At the r²SCAN level, the monoclinic MgHf5N6 (10-1) surface in C2/m (MgHf5N6 termination above MgHf5N6) shows a work function of 1.83 eV.

At the r²SCAN level, the hexagonal Ta2V3Si (11-20) surface in P6_3/mmc (a half layer of V termination above Ta2VSi) shows a work function of 3.72 eV.